We ran rev-vdW-DF2 on the band of the O-H stretch of weakly hydrogen-bonded OH bonded to Si (one mode per cell) at the reacting site after the step O-H* + SiHCl3 → O-SiHCl2* + HCl on OH-terminated amorphous SiO2 (4.1 OH nm⁻²) (1.5 nm² supercell) (remark: not checked against measurements; one small patch, and a learned potential made the glass; the product may have lower forms) and found that its IR band intensity per simulation cell (electric field along the surface normal) is 18 km/mol. We ran rev-vdW-DF2 on the band of the Ge-H stretch of GeH bonded to Ge and two Si (one mode per cell) at the reacting site before the step Cl* + H* → HCl(g) (at the two atoms of one dimer (Ge-Cl and Ge-H)) on otherwise adsorbate-free Si(001)(2×1) (2.4 nm² supercell) (remark: not checked against measurements) and found that its IR band intensity per simulation cell (electric field along the surface normal) is 17 km/mol.